compound  case  theory  remark  net W growth per cycle (100 °C) [atoms/nm²]  net W growth per cycle (200 °C) [atoms/nm²]  net W growth per cycle (300 °C) [atoms/nm²]
thermal atomic layer deposition of W on W(110) from W(C6H6)2 and HCHO, with W(C6H6)2 dosed first  doses: 10 Pa for 2 s then 100 Pa for 10 s, with 5 s purges  a mean-field microkinetic model on RPBE//rev-vdW-DF2 (worse than guessing on published processes)  this model missed its lab check; the model has no sink for the precursor's carbon, so any that stays limits growth; saturation is unsure, as dense layers rebuild the surface; no growth of W, with solid C favoured; that may be false, as this functional puts deposition too far uphill  0.00  0.00  0.00